r²SCAN on HSE06 geometries gives the F interstitial (F_i) in bixbyite In2O3 in No. 206 (charge 0, spin 1/2, about C1 symmetry, nucleus: In with 6 O at 2.12 to 2.27 Å, 2.27 Å from the atom with the most spin) (remark: the isotropic part lacks core polarization) an isotropic ¹¹⁵In hyperfine coupling a of -62.7 MHz and an axial ¹¹⁵In hyperfine coupling b (A∥ = a + 2b) of -2.04 MHz.
DD-PBE0 on HSE06 geometries gives a Fe-for-Ga substitution (Fe_Ga) in InGaZnO4 in No. 10 (Ga and Zn ordered in rows, charge 0, spin 5/2, about Cs symmetry, nucleus: In with 6 O at 2.15 to 2.21 Å, 3.62 Å from the atom with the most spin, mean of 2 alike) (remark: the isotropic part lacks core polarization) an isotropic ¹¹⁵In hyperfine coupling a of 2.44 MHz and an axial ¹¹⁵In hyperfine coupling b (A∥ = a + 2b) of 0.67 MHz.